DFT results

Calculations on a Si vacancy near the pseudomorphic Si0.5Ge0.5/Si(001) interface (site bonded to 1 Ge + 3 Si, 0.7 Å into Si from interface 1) with HISS (remark: one site in one model; one charge is only metastable; the same calculation in HSE06 missed its lab check) yield a Fermi level position above the Si0.5Ge0.5 VBM where the stable charge state changes between +2 and +1 of -0.35 eV.

Calculations on an interfacial Si dangling bond with two Si and one Ge neighbours at HfO2/SiO2 on Si0.5Ge0.5(001) coherently strained to Si (d = 0.6 Å into Si0.5Ge0.5, measured from interface 1 (SiO2 on the upper (001) face of Si0.5Ge0.5)) with HSE06 (remark: one site in one model; this method failed its lab check on Si and SiC) yield a Fermi level position above the Si0.5Ge0.5 VBM where the stable charge state changes between 0 and -1 of 0.30 eV, a (0/-1) charge transition level below the CBM of Si0.5Ge0.5 of 0.44 eV, an ε(0/-1) − E_VBM, a-SiO2 of 4.79 eV, a conduction band minimum of amorphous SiO2 minus the (0/-1) charge transition level of 2.68 eV, an ε(0/-1) − E_VBM, a-HfO2 of 4.01 eV and a conduction band minimum of amorphous HfO2 minus the (0/-1) charge transition level of 1.55 eV.

With HISS, we obtain for interstitial H near the interface of SiO2 on Si0.5Ge0.5(001) strained to Si (5.6 Å into the amorphous SiO2 from interface 1, bonded to 1 O at charge +1, bonded to 1 Si at charge -1) (remark: one site in one model; a metastable level in HSE06; its depth differs with its charge; the same calculation in HSE06 missed its lab check) a Fermi level position above the Si0.5Ge0.5 VBM where the stable charge state changes between 0 and -1 of 0.13 eV.